gas-phase dissociative ionization e⁻ + GaH3(py) → GaH2(py)⁺ + H + 2 e⁻, py: pyridine; r²SCAN-D4//ωB97X-D3(BJ) (remark: not checked against measurements); 0 K thermochemical limit for the reaction: 8.59 eV
gas-phase dissociative ionization e⁻ + Mg(NMe2)(OH) → Mg(NMe2)⁺ + OH + 2 e⁻; ωB97M-V//ωB97X-D3(BJ) (remark: not checked against measurements; a ground state's spin is unsure); 0 K thermochemical limit for the reaction: 11.56 eV
gas-phase EI fragmentation pathway GaH2(OH) + e⁻ → GaH(OH) + H⁺ + 2e⁻; PBE0-D3(BJ)//ωB97X-D3(BJ) (remark: not checked against measurements); 0 K thermochemical limit for the reaction: 16.84 eV
the gas-phase dissociative electron attachment e⁻ + Al(CH2Ph)Cl2 → Al(CH2Ph)Cl + Cl⁻; B2GP-PLYP-D3(BJ)//ωB97X-D3(BJ) (remark: not checked against measurements); 0 K thermochemical limit for the reaction: 1.50 eV